Formula & Space group & Functional & Mean spins with what they induce (Co) [μB] \\
\hline
Y₂CoSi & Amm2 & r²SCAN & 0.87 \\